r2SCAN meta-GGA predicts that LaTiIr2Zn (I-4m2) has a stiffness matrix element C11 of 176 GPa, a stiffness matrix element C12 of 101 GPa, a stiffness matrix element C13 of 126 GPa, a stiffness matrix element C33 of 206 GPa, a stiffness matrix element C44 of 17.4 GPa and a stiffness matrix element C66 of 42.7 GPa.
r2SCAN meta-GGA predicts that Al₂ZnSc₂ (#12) has a maximum ρλ over the transport axes of 29.5 ×10⁻¹⁶ Ω m².